Simulation summary

TaZrC₂ in No. 59 | PBEsol | mean atomic volume: 12 Å³/atom